compound & symmetry & system & theory & remark & result \\
\hline
Si$_{7}$C & I$\bar{4}$2m, tetragonal & - & r2SCAN0 & - & volume 16.9 Å^3/atom \\
Li7TaO6 & R3 & - & r2SCAN & - & static dielectric constant ε$_{0}$ 12.3 \\
TaNi & P4/nmm & - & r2SCAN & - & volume 14.3 Å^3/atom \\
Ga$_{3}$In$_{2}$As$_{4}$Sb & R3m, rhombohedral & constrained to the In$_{2}$Ga$_{3}$P$_{4}$Sb lattice & r2SCAN & doubtful: the gap is so narrow that the bands may be crossed or inverted & calculated VBM–CBM gap 0.11 eV \\